Computed values

At the PW6B95-D3(BJ)//ωB97X-D3(BJ) level, the product complex of the gas-phase silylation Ir(EtCp)(CO)2 + SiH4 → Ir(SiH3)(CO)2 + EtCpH (singlet; EtCpH: 1-ethylcyclopentadiene) (remark: not checked against measurements) shows a 298 K enthalpy referenced to the isolated reactants of -18.2 kJ/mol. At the r²SCAN level, w-Al₀.₆₇Sc₀.₃₃N:(Si,C) with Si substituting 8.33% of cations and C substituting 8.33% of anions (fully relaxed, one Al₂₈Sc₁₆Si₄C₄N₄₄ SQS, lowest unconstrained polarization switching pathway found for 48 f.u.) (remark: not checked against measurements) shows a switching barrier E_b of 62.0 meV per formula unit. According to r²SCAN molecular dynamics, the recoil ejection of GeF2 from the surface of bare p(2×2) buckled-dimer (100) surface of germanium modified by adding 6.3 HF per square nanometer (3.928 eV center-of-mass recoil of GeF₂ along the outward normal, with its Ge atom 3.38 Å below the highest atom and 2 Ge-Ge bonds to the substrate, cell area 1.28 nm², T = 0 K, one trajectory) has a maximum pull-back force F_max(GeF₂) of 2.63 eV/Å, a vertical displacement of GeF₂ at maximum force of 0.890 Å, a GeF₂ desorption angle, measured from the normal as it comes clear of 19 deg, a parallel kinetic energy E_∥ of GeF₂ on clearing the surface of 0.02 eV, an internal (rotational + vibrational) kinetic energy of the ejected GeF₂ as it comes clear of 0.21 eV and a kinetic energy E_k of the slab as the GeF₂ comes free of the surface of 0.75 eV. At the r²SCAN + T-matrix level, P on B's site in cubic BAs (F-43m) (charge +1, 1 unpaired electron) (remark: not checked against measurements; leaves out scattering by the defect's spin or reorientation; rough, as its electronic state depends on the k-points) shows a lowest frequency of resonant phonon scattering, identified from phase shifts, sharp or broad of 2.6 THz.